Simulation summary

B-Ta2O5 (C2/c), N substituting for O (site 1 of 3), 10% N; GGA-PBEsol; cell spin magnetic moment 1 Bohr magnetons; highest spin magnetic moment among all atomic sites 0.449 Bohr magnetons
ZnCo2S4 (No. 141), P on the S site (PS), 1-in-16 replacement; GGA-PBEsol (remark: doubtful); cell spin magnetic moment 0.144 Bohr magnetons; highest spin magnetic moment among all atomic sites 0.020 Bohr magnetons
Ag2GaVTe4 (No. 82), neutral Ag vacancy (Vac(Ag)) (site 2 of 2), 32-atom supercell; LDA; cell spin magnetic moment 6.926 Bohr magnetons; highest spin magnetic moment among all atomic sites 1.721 Bohr magnetons
ordered AlP0.5As0.5 (No. 8), Sn on the As site (SnAs) (site 3 of 3), dopant: Sn, 8.33%; GGA-PBEsol (remark: doubtful: the moment doesn't fit the electron count, so bands are partly filled on this k-mesh); cell spin magnetic moment 0.500 Bohr magnetons; highest spin magnetic moment among all atomic sites 0.053 Bohr magnetons
SnGeSiN4 (No. 11), Ga on the Sn site (GaSn), 1-in-4 replacement; GGA-PBE (remark: doubtful: the moment doesn't fit the electron count, so bands are partly filled on this k-mesh); cell spin magnetic moment 0.779 Bohr magnetons; highest spin magnetic moment among all atomic sites 0.149 Bohr magnetons
ordered Hf0.75Ti0.25O2 (No. 42), Ta on the Hf site (TaHf) (8-fold site), 1-in-6 replacement; GGA-PBE (remark: doubtful); cell spin magnetic moment 1 Bohr magnetons
ordered In1.5Al0.5O3 (No. 146), neutral In vacancy (VIn) (site 2 of 3), 40-atom supercell; PBE+D4; cell spin magnetic moment 3 Bohr magnetons; highest spin magnetic moment among all atomic sites 0.526 Bohr magnetons
rutile-type ZrO2 (No. 136), F on the O site (FO), 25% F doping, +1% biaxial strain in the (001) plane; GGA-PBE; cell spin magnetic moment 0.982 Bohr magnetons; highest spin magnetic moment among all atomic sites 0.231 Bohr magnetons
Zr3S2Se4 (P-3m1), P substituting for S, 1 in 8; r²SCAN+D3(BJ) (remark: doubtful); cell spin magnetic moment 0.333 Bohr magnetons; highest spin magnetic moment among all atomic sites 0.053 Bohr magnetons
RbPb2PBr2 (No. 187), S on the P site (SP), 1-in-4 replacement; GGA-PBEsol (remark: doubtful); cell spin magnetic moment 0.000 Bohr magnetons; highest spin magnetic moment among all atomic sites 0.000 Bohr magnetons
szomolnokite (H2FeSO5) (C2/c), neutral Fe-on-S antisite, 36-atom cell; GGA-PBEsol (remark: not the ground state); cell spin magnetic moment 24 Bohr magnetons
LaCrO3 (No. 62), N on the O site (NO) (site 2 of 2), dopant: N, 8.33%; B3LYP (remark: not the ground state); cell spin magnetic moment 11 Bohr magnetons; highest spin magnetic moment among all atomic sites 2.742 Bohr magnetons
ordered In0.6Ga0.2Al0.2As (No. 8), neutral As vacancy (VAs) (next to 1 Al and 3 In), 30-atom supercell; LAK (remark: doubtful); cell spin magnetic moment 0.111 Bohr magnetons; highest spin magnetic moment among all atomic sites 0.023 Bohr magnetons
K4CdP2 (No. 166), neutral K vacancy (VK) (9-fold site), 28-atom supercell; r²SCAN; cell spin magnetic moment 1 Bohr magnetons; highest spin magnetic moment among all atomic sites 0.087 Bohr magnetons
TiV3O8 (No. 65), Cl on the O site (Cl(O)) (site 1 of 3), 1-in-16 replacement; HSE; cell spin magnetic moment 7 Bohr magnetons; highest spin magnetic moment among all atomic sites 1.079 Bohr magnetons
α-CsHF2, neutral H vacancy (VH), 32-atom supercell; PBEsol+D3; cell spin magnetic moment 1 Bohr magnetons; highest spin magnetic moment among all atomic sites 0.484 Bohr magnetons
VCoSb (F-43m), neutral V vacancy, 24-atom cell; GGA-PBEsol; cell spin magnetic moment 2.985 Bohr magnetons; highest spin magnetic moment among all atomic sites 0.613 Bohr magnetons
CaCdSi2O6 (No. 15), neutral Cd vacancy (VCd), 40-atom supercell; r²SCAN+rVV10; cell spin magnetic moment 2 Bohr magnetons; highest spin magnetic moment among all atomic sites 0.251 Bohr magnetons
MoSTe (No. 164), neutral Te vacancy (VTe), -0.8% biaxial epitaxial strain on (0001) (ordered-phase indexing), 24-atom simulation cell; PBE+D3(BJ) (remark: doubtful); cell spin magnetic moment 0.124 Bohr magnetons; highest spin magnetic moment among all atomic sites 0.039 Bohr magnetons
GaAl5N6 (No. 157), neutral N vacancy (VN) (site 1 of 3), 36-atom supercell; r²SCAN+D3(BJ); cell spin magnetic moment 1 Bohr magnetons; highest spin magnetic moment among all atomic sites 0.205 Bohr magnetons
spinel ZnGa2O4 (No. 227), neutral Zn vacancy (VZn), 28-atom supercell; GGA-PBE; cell spin magnetic moment 2 Bohr magnetons; highest spin magnetic moment among all atomic sites 0.415 Bohr magnetons
In2O3 (Pbca), Zn substituting for In (site 1 of 2), 1 in 16; GGA-PBE; cell spin magnetic moment 1 Bohr magnetons; highest spin magnetic moment among all atomic sites 0.157 Bohr magnetons
alpha-Ge3N4, neutral N self-interstitial (N(i)), 28-atom supercell; LDA; cell spin magnetic moment 1 Bohr magnetons; highest spin magnetic moment among all atomic sites 0.173 Bohr magnetons
Cd5STe4 (Cm), Bi substituting for Te (site 1 of 4), 1 in 12; LAK (remark: doubtful: the moment doesn't fit the electron count, so bands are partly filled on this k-mesh); cell spin magnetic moment 0.556 Bohr magnetons; highest spin magnetic moment among all atomic sites 0.229 Bohr magnetons